According to EAM (force field), FeCoPd2 (Fm-3m) has a bulk modulus of 168 GPa. At the SevenNet-0 (machine-learned potential) level, KFeF3 (Pm-3m) (remark: not the ground state) shows a bulk modulus of 56 GPa. According to MACE-MPA-0 (machine-learned potential), KBiO2 (No. 166) has a bulk modulus of 67 GPa. At the DFT (PBEsol) level, In6As5Sb (No. 156) shows a bulk modulus of 53 GPa. According to SevenNet-l3i5+D3(BJ) (machine-learned potential), CuGaSeTe (No. 24) has a bulk modulus of 63 GPa. At the PET-OMat-S (machine-learned potential) level, HfCoPt2Si4 (No. 6) shows a bulk modulus of 135 GPa. According to MACE-MPA-0 (machine-learned potential), CsBiNb2O7 (No. 123) has a bulk modulus of 76 GPa. According to DFT (PBE), Pb2ZrTiO6 (No. 225) (remark: doubtful: the cell is unstable against strain in DFT) has a bulk modulus of 165 GPa. As measured, PbZr0.5Ti0.5O3 (alloy) has a bulk modulus of 76 GPa (ceramic, sample possibly porous).